Calculated properties

Formula, Symmetry, Case, Method, Result
monoclinic B8Co7Ni, No. 6, "neutral vacancy on the boron sublattice (V_B) (site 4 of 8), simulation box of 32 atoms", PBEsol, mean outward shift of the defect site's first shell of neighbours -0.008 Å; largest shift of a host atom 0.094 Å
GaOSc3, -, "(110) surface slab, ca. 13 Å thick, in the ordered crystal's own setting, outermost Sc sites occupied by Bi", BEEF-vdW, work function 4.2 eV